DFT results

At the r²SCAN+rVV10 level, a surface Rh atom (bonded to 9 Rh, and to S of the adsorbate; 0.1 Å above the adsorbate-free surface's top heavy atom; one of 2 alike) beside intact adsorbed SO2 on adsorbate-free Rh (111) facet (areal coverage of 1.01 per square nanometer) shows a shortest bond length Rh-Rh of 2.65 Å, a longest bond length Rh-Rh of 2.75 Å and a bond length Rh-S (to the adsorbate) of 2.22 Å.